Simulation summary

Compound; Space group; Method; ⟨d⟩ from the V site to its 5 NNs [Å]
monoclinic magnesium vanadium nitride (Mg2VN3); C2/c, No. 15; DFT-r2SCAN; 1.933